At the r2SCAN meta-GGA level, monoclinic Cd15O8PdTe8 in C2, no. 5 shows a magnetization M of 0.0 Bohr magnetons per atom.